Calculated properties

[r2SCAN] Na2AlSn(PO4)3(10-1) surface [Cc] (remark: may be polar): γ_surf = 0.89 J/m2
[rev-vdW-DF2] ZrSeS [P-3m1]: total magnetic moment per atom = 0.00 Bohr magnetons per atom
[AMSET without the carriers' screening of phonons (r²SCAN's bands fitted to HSE06's, with spin-orbit coupling)] ordered Cd0.8Zn0.2Se [I-4], temperature: 900, bands: hse06, carriers: electrons, doping: 19: electron mobility at 900 K (AMSET) = 97 cm2/V·s, μe (AMSET, 900 K, second-best axis) = 96 cm2/V·s, fraction of electron scattering due to polar phonons in the pure crystal at 900 K = 96 %, Fröhlich scattering rate for electrons in the pristine material at 900 K = 122.4 per ps, μn from AMSET at 900 K and 10¹⁹ electrons/cm³ = 80 cm2/V·s, σ (AMSET, ne = 10¹⁹ cm⁻³, T = 900 K) = 129 S/cm
[r²SCAN with the coupling to phonons] LaAuTl2 [I4/mmm]: electronic heat capacity coefficient γel (r2SCAN functional) = 9.43 mJ/(mol K²)
[r²SCAN, harmonic] ScHfSb [P4/nmm]: lowest Γ-point optical phonon frequency (r2SCAN, negative if imaginary) = 90 cm-1, r2SCAN maximum zone-center phonon frequency without the nonanalytic correction = 213 cm-1, min. cell-doubling phonon freq. (r2SCAN, imaginary as negative) = 33 cm-1, r2SCAN most negative phonon frequency (0 if no imaginary modes) = 0 cm-1, highest phonon frequency calculated with r2SCAN = 213 cm-1, phonon DOS centroid (r2SCAN) = 142 cm-1
[r2SCAN] La6ZrO12 [R-3]: enthalpy of formation = -3.45 eV/atom
[Meep, on r²SCAN] K2NiF4-type Ba2RuO4 [I4/mmm]: polarization extinction ratio (PER) of the wire grid at 193 nm = 36.6 dB, transmittance of the wire-grid polariser at a wavelength of 193 nm = 28 %
[r²SCAN+rVV10] KTbZnTe3 [Cmcm]: enthalpy of formation = -1.27 eV/atom
[r²SCAN+rVV10] Ce3SbTe2 [Immm]: max. atomic moment = 1.12 μB, spontaneous magnetization = 0.00 T, magnitude of the spin polarization at the Fermi level = 0.00 %, magnetic energy difference ΔE = E_other − EFM (lowest-energy other order) = -32 meV per magnetic atom
[r2SCAN] TbCdGa [P-62m]: compression modulus = 76 GPa
[an optimally tuned hybrid (PBE-based)] Zn5SeS4 [I-4m2]: tuned short-range Fock exchange fraction α = 32.7 %, quadratic spread of the Wannier function used to tune the functional = 2.04 Å²
[r2SCAN] barium indium niobate [Fm-3m]: computed bandgap = 4.04 eV
[HSEsol] TbTiO3F [P21/c]: atomic volume = 11.6 Å³ per atom
[r2SCAN] Ca3SnTe4 [P4/mmm]: atomic volume = 32.6 Å³ per atom
[r2SCAN] Ba4Ir3C5 [C2/m]: enthalpy of formation = -0.19 eV/atom
[HSE06] LiAgGa2S4 [I-4]: atomic volume = 20.9 Å³ per atom
[r2SCAN] YWC2(103) surface [Pnma]: work function φ = 3.36 eV
[r2SCAN] Nb2VC2(131) surface [C2/c]: work function φ = 3.92 eV
[Boltzmann equation in r²SCAN+rVV10] silicon monotelluride [R3m], temperature: 300: average relative linewidth ⟨Γ/ω⟩ at 300 K from the r2SCAN phonon Boltzmann equation = 2.04 %, wave-like tunneling fraction of the lattice thermal conductivity at 300 K from the Boltzmann transport equation with r2SCAN = 1.56 %
[r2SCAN] Ta2Ge [I4/mcm]: enthalpy of formation = -0.33 eV/atom
[r2SCAN] D03 Cu3Al: enthalpy of formation = -0.18 eV/atom [experimental value: Cu3Al (phase not stated): formation enthalpy = -16.8 kcal/mol (298 K)]
[r²SCAN+rVV10] Sr2In2S5 [P-3m1]: elastic shear modulus = 16 GPa, Young's modulus = 42 GPa
[r²SCAN+rVV10] Cu2HgGeTe3Se [Cm]: calculated density = 6.68 g cm⁻³, ΔE vs. competing phases = 14 meV/atom, energy of cohesion = 3.07 eV/atom
[r²SCAN+U] Ni2IO6 [Pnnm]: max. atomic moment = 1.49 μB, spontaneous magnetization = 0.36 T, magnitude of the spin polarization at the Fermi level = 100 %, magnetic energy difference ΔE = E_other − EFM (lowest-energy other order) = 20 meV per magnetic atom